Computed values

[DFT-r2SCAN] Si dangling bond (backed by two Si and one O) with added S near the interface of SiO2 on Si0.75Ge0.25(001) strained to Si, within Si₀.₇₅Ge₀.₂₅, 0.8 Å from interface no. 2 (remark: one site in one model; a metastable level in HSE06; a lower structure may be missing; the passivant also bonds to other atoms; the same calculation in HSE06 missed its lab check): E(+1/0) − EV, with EV of Si₀.₇₅Ge₀.₂₅ = 0.19 eV, E(0/-1) − EV, with EV of Si₀.₇₅Ge₀.₂₅ = 0.16 eV